Calculated properties

We ran PBEsol on Zn₂BaLi₆ (P4/mmm, No. 123) and found that its volume is 22.0 Å3/atom. When IO3 (R-3) is calculated with r2SCAN, the volume is 12.7 Å3/atom.